Hf5Si3 (P63/mcm), Ni substituting for Si, 1 in 12 by DFT (r2SCAN) => DOS within ~0.4 eV of E$_F$ 0.523 states/eV per atom
(100)-oriented TiRu$_4$Ge$_3$ surface (I4/mmm, No. 139), 4.2 Å film by DFT-PBEsol => DOS within ~0.2 eV of E$_F$ 1.155 states/eV per atom
Pd$_3$Tl$_2$Se$_2$ (R$\bar{3}$m, No. 166), neutral thallium-site vacancy (8-fold site), 28-atom cell, from the pure elements by rev-vdW-DF2 (remark: doubtful: it includes the strain energy of another functional's geometry) => defect formation enthalpy ΔH$_f$ 1.6 eV
Ca$_3$Zn$_4$ (C2/m, No. 12) by r²SCAN+SOC => DOS within ~0.4 eV of E$_F$ 0.642 states/eV per atom
NbWMoCo5 (Amm2), neutral Mo vacancy, 32-atom cell by hybrid DFT (HSE06) => DOS within ~0.4 eV of E$_F$ 0.501 states/eV per atom, spin polarisation in the vicinity of the Fermi level 5.39 %, total spin magnetic moment of the cell 29.69 μB, largest on-site spin moment 1.818 μB
HfTaSe$_2$Te$_2$ (P2/m, No. 10), isolated sheet, 1 layer by HSE06+D3(BJ) (remark: doubtful: it includes the strain energy of another functional's geometry) => ΔE$_f$ -0.7 eV/atom
Ru$_2$CoPtAl$_4$ (Cmmm, No. 65), neutral ruthenium on the platinum site, 32-atom cell by DFT (r2SCAN) => DOS within ~0.4 eV of E$_F$ 0.448 states/eV per atom, spin polarisation in the vicinity of the Fermi level -6.91 %, total spin magnetic moment of the cell 1.75 μB, largest on-site spin moment 1.000 μB
GaS (Pnnm) by mTASK => theoretical width of the largest electronic gap close to E$_F$ 2.908 eV, theoretical HOMO-LUMO gap 2.908 eV [experiment: GaS (β): band gap 2.5 eV (indirect)]
Hf$_4$Mo$_3$ (C2/m, No. 12) by hybrid DFT (HSE06) => DOS within ~0.4 eV of E$_F$ 0.865 states/eV per atom
Ni$_2$Cu$_4$Sn$_7$Sb (Pm, No. 6) by PBEsol+DMFT => largest lasting magnetic moment of any d shell in the paramagnetic regime 0.046 μB, largest instantaneous d-shell moment m$_{inst}$ 0.950 μB, mass enhancement factor 1.067
NbW8 (I4/mmm), (100) surface, 19.0 Å film by DFT (r2SCAN) => work function 4.4 eV
CuInAl$_4$O$_8$ (F$\bar{4}$3m, No. 216), neutral fluorine in an interstitial position, 28-atom cell, from the pure elements by DFT-PBEsol => defect formation enthalpy ΔH$_f$ -0.5 eV
(100)-oriented RuCo$_2$Ni$_2$ surface (C2/m, No. 12), 10.8 Å film by AM05 => magnetic moment 0.9 μB/atom
Ni6TiSi2Ge2 (Amm2) by LAK => DOS within ~0.4 eV of E$_F$ 0.535 states/eV per atom
LaSc2NO2 (P-3m1), (11-20) surface, 8.0 Å film by DFT (r2SCAN) => mean nearest-neighbour distance 2.177 Å, film thickness (nucleus to nucleus) 7.168 Å, minimum distance between any two atoms 2.023 Å
Be2Y2SiO7 (P-421m), (100) surface, 10.9 Å film by r²SCAN+D3(BJ) => surface energy per unit area 1.7 J/m²
B11 TiAu, platinum incorporated on the gold sublattice, 1 in 16 by DFT (r2SCAN) => energy of substitution -0.8 eV
Mo$_7$Ni (Im$\bar{3}$m, No. 229), neutral nickel-site vacancy, 32-atom cell by optB86b-vdW (remark: doubtful: the average over energy may be far from the value at the Fermi level itself, and can even change the other way) => DOS within ~0.4 eV of E$_F$ 0.890 states/eV per atom
La$_2$Ru$_2$SnSi (P4mm, No. 99) by optB88-vdW => DOS within ~0.4 eV of E$_F$ 0.729 states/eV per atom
BiSb$_2$GaTe$_6$ (P1, No. 1), isolated sheet, 1 layer by r²SCAN+rVV10 (remark: doubtful: it includes the strain energy of another functional's geometry) => ΔE$_f$ -0.1 eV/atom
MgCd3S3Se (P3m1), neutral Cd vacancy (site 3 of 3), 32-atom cell by BLYP (remark: doubtful) => total spin magnetic moment of the cell 0.111 μB, largest on-site spin moment 0.051 μB
SnGe3 (C2), neutral Ge vacancy (site 3 of 5), 36-atom cell, Sn-rich by DFT-PBEsol (remark: doubtful: it relaxed to a cell whose proportions differ from the given one's by over 8%) => defect formation enthalpy ΔH$_f$ 1.8 eV
Pt$_4$Pd$_5$Zn$_4$, (110)-cut slab, about 14 Å thick (on the ordered crystal's own axes), with Ni for the outermost Pt by DFT (r2SCAN) (remark: doubtful) => work function 4.5 eV
Ca$_4$Zn$_3$ (Fmmm, No. 69) by DFT-PBEsol => theoretical band gap 0.0 eV